Simulation summary

clean monoclinic HfO₂(001) surface, surface Hf atom (bonded to 7 O; 1.2 Å below the adsorbate-free surface's top heavy atom) beside reacted F2 (split into 2 × F (on Hf)), coverage 0.95 × 10¹⁴ cm⁻²
functional: HSE06 ΔSCF on r2SCAN+rVV10 geometries
remark: its lab check passed, but had no case like this; the surface is metastable, as it has a lower form; other products may be lower; less sure for a transition metal in a compound
core-level Hf 4f7/2 binding-energy shift (relative to the substrate's own line): -0.12 eV